Simulation summary

Task: estimate the mBEEF result for Hf5Si3 in P6_3/mcm, #193 (on the lattice of Ti5Si3).
Answer: density of states within about 0.4 eV of the Fermi energy 0.370 states/eV per atom

Task: estimate the HSE12 result for BiIn5Au6 in R32, #155 (+4.5% uniaxial strain along [1-100]).
Answer: density of states within about 0.4 eV of the Fermi energy 0.298 states/eV per atom and applied uniaxial stress (σ > 0 for tension) 1.985 GPa

Task: estimate the TASK result for 4Ha-TaSe2.
Answer: density of states within about 0.4 eV of the Fermi energy 0.598 states/eV per atom

Task: estimate the DFT (LDA) result for Ta3O8 in Pmma, #51 (+1.5% uniaxial strain along [010]).
Answer: density of states within about 0.4 eV of the Fermi energy 0.409 states/eV per atom

Task: estimate the DFT (LDA) result for MnCu2Sn in I4/mmm (remark: not the ground state).
Answer: density of states within about 0.4 eV of the Fermi energy 0.484 states/eV per atom and maximum spin magnetic moment on a single atom 3.410 μ_B
When MnCu2Sn (Heusler, Fm-3m) is measured, the ordered moment is 4.1 μB (for Mn).

Q: What does r2SCAN+rVV10 give for Ti2Mo3Se7Te3 in P3m1, #156?
A: The density of states within about 0.4 eV of the Fermi energy is 0.496 states/eV per atom.

Task: estimate the HSE06+D3(BJ) result for C4N5Te3 in P-1, #2.
Answer: density of states within about 0.4 eV of the Fermi energy 0.161 states/eV per atom

Q: What does DFT-PBEsol give for Nb4Mo2Co7 in R3m (+2.4% biaxial strain in the (0001) plane)?
A: The density of states within about 0.4 eV of the Fermi energy is 1.247 states/eV per atom, the spin polarization near EF is -7.38 %, the maximum spin magnetic moment on a single atom is 1.184 μ_B and the average in-plane normal stress (+ tensile, − compressive) is 10.17 GPa.

Task: estimate the vdW-DF3-opt1 result for Sn3Ta2Se10 in P-3m1, #164.
Answer: density of states within about 0.4 eV of the Fermi energy 0.297 states/eV per atom

Q: What does hybrid DFT (HSE06) give for Sn4SbAs2 in Ama2, #40?
A: The density of states within about 0.4 eV of the Fermi energy is 0.340 states/eV per atom.

Q: What does BEEF-vdW give for Ni7Fe6Pt in P4/mmm, #123?
A: The density of states within about 0.4 eV of the Fermi energy is 0.845 states/eV per atom, the spin polarization near EF is -44.99 % and the maximum spin magnetic moment on a single atom is 2.652 μ_B.

Q: What does HSEsol give for NiPtMo4 in Pm, #6 (on the lattice of Ru4PtNi)?
A: The density of states within about 0.4 eV of the Fermi energy is 0.591 states/eV per atom.

Q: What does DFT (r2SCAN) give for Ni9Y2Mg in R3m, #160 (+1.5% biaxial strain in the (10-10) plane, other dimensions held)?
A: The density of states within about 0.4 eV of the Fermi energy is 0.847 states/eV per atom, the spin polarization near EF is -42.56 % and the maximum spin magnetic moment on a single atom is 0.427 μ_B.

Task: estimate the DFT (LDA) result for WTa2Hf3N6 in P3m1, #156.
Answer: density of states within about 0.4 eV of the Fermi energy 0.324 states/eV per atom

Q: What does DFT-PBEsol give for CdHgSe2 in R-3m?
A: The density of states within about 0.4 eV of the Fermi energy is 0.381 states/eV per atom and the energy relative to the P4/mmm ordering is 15.89 meV per atom.

Q: What does DFT-PBEsol give for AlNiPt2Co2 in C2/m, #12 (spins parallel)?
A: The density of states within about 0.4 eV of the Fermi energy is 1.089 states/eV per atom, the spin polarization near EF is -51.03 % and the maximum spin magnetic moment on a single atom is 1.520 μ_B.